r2SCAN+rVV10//rev-vdW-DF2 gives the CH₃CCH₂ adsorbate on W(110) (remark: the same calculation in rev-vdW-DF2 missed its lab check) a formation energy ΔEf with respect to gaseous CH₄ and H₂ of 1.08 eV.

LAK with a full core hole on r2SCAN geometries gives an O atom (neighbours Ga at 1.83 Å (which has 4 O), Ga at 2.02 Å (4 O), Zn at 2.12 Å (4 O), In at 2.14 Å (5 O); 1.69 Å from the defect) at an O vacancy (charge +2; the missing O was bonded to 1 In, 1 Ga and 2 Zn; nearest metals Ga at 1.9 Å, In at 2.4 Å, Zn at 2.4 Å, Zn at 2.9 Å and Zn at 3.0 Å) in amorphous In-Ga-Zn oxide (In:Ga:Zn = 3:1:2) (1 eV broadening, energy scale calibrated to ZnO's measured peak) (remark: not checked against measurements; a learned potential made the glass; includes a lasting rearrangement of the glass) a cross section at the 1st of 4 maxima in the O K-edge NEXAFS spectrum of 1.05 Mb, an absolute height of the 2nd of 4 peaks in the oxygen K-edge absorption spectrum of 1.04 Mb, a peak absorption cross section σ_peak at the oxygen K edge (3rd peak out of 4) of 0.82 Mb and an oxygen K-edge X-ray absorption cross section at peak 4 of 4 of 0.38 Mb.

RPBE//r2SCAN+rVV10 predicts that the etch step (*Si)GeCl3 → *SiCl + GeCl2(g) (GeCl2 leaving; once the site has reacted with 2 HCl) on Si0.5Ge0.5(100)-(2×1), with one Cl on each dimer atom (at the Ge that starts bonded to Cl at 2.15, Cl at 2.16, Cl at 2.16 and Si at 2.45 Å, whose 2.16 Å bond breaks, whose 2.45 Å bond breaks, 1.22 nm² cell) (remark: r2SCAN+rVV10 missed its lab check on barriers; includes the strain of a crowded layer; one random arrangement of the alloy) has an E_act of 0.61 eV.

transition-state theory on optB88-vdW//r2SCAN+rVV10 gives the reaction O-H* + AsH3 → O-AsH2* + H2 on dried amorphous SiO2, with strained, exposed Si and 1.4 free OH per nm² (1.45 nm² cell, gas at 10 Pa) (remark: r2SCAN+rVV10 missed its lab check on sticking probabilities; one patch of a glass that a learned potential made; the slab has a lower form; with estimated vibrations) a common logarithm of the forward reaction rate coefficient (per second, from the adsorbed state) at 250 °C of -9.0.